{"compound": "In1 Mn1 Rh2", "space_group": "No. 123", "system": "under biaxial strain of +2% in the (001) plane, other dimensions fixed", "method": "r²SCAN", "remark": "without LO-TO splitting", "highest Γ-point phonon frequency [cm-1]": 230}
{"compound": "SrGd2NiO5", "space_group": "Immm", "method": "PBEsol+DMFT", "largest paramagnetic-state d-shell local moment at long times [μB]": 1.826, "largest instantaneous d-electron local moment [μB]": 1.881}
{"compound": "C14H12F4I2N2", "space_group": "P21/c", "method": "HSE06+D3", "theoretical bandgap [eV]": 4.44}
{"compound": "O1 Sc4", "space_group": "No. 64", "method": "TM", "average DOS within approximately ±0.2 eV of the Fermi level [states/eV per atom]": 1.621}